When the (11-20) surface of Nb2CSb in R-3m (6.5 Å film) is calculated with HSE12s (remark: doubtful: it includes the strain energy of another functional's geometry), the surface energy is 2.06 J/m².